{"formula": "pseudomorphic Si0.5Ge0.5(001)-2×1 on the Si lattice (−2.0% strain), with co-adsorbed H on sites surrounding the reaction site", "case": "reaction SiHCl3(g) → SiHCl2* + Cl* (dissociative adsorption) at the two atoms of one dimer (bare Ge and bare Ge), 2.36 nm² simulation cell", "xc": "r2SCAN+rVV10", "remark": "one random arrangement of the alloy", "length of the new Si-Ge bond in the product [Å]": 2.37, "length of the new Cl-Ge bond in the product [Å]": 2.19}